First-principles data

## gaseous InMe3(PH3), name: trimethyl(phosphine)indium
binary-encounter-Bethe (BEB) theory on G0W0 levels//ωB97X-D3(BJ) results
remark: not checked against measurements
Maxwellian-averaged ionization rate coefficient at an electron temperature of 2 eV: 7.4e-16 m³/s
Maxwellian-averaged ionization rate coefficient at an electron temperature of 3 eV: 5.3e-15 m³/s
Maxwellian-averaged ionization rate coefficient at an electron temperature of 5 eV: 3.1e-14 m³/s
Maxwellian-averaged ionization rate coefficient at an electron temperature of 10 eV: 1.5e-13 m³/s